First-principles data

Q: What does HSE06 give for PbReO<sub>3</sub> (space group Imma, No. 74)?
A: The computed least direct gap is 1.75 eV.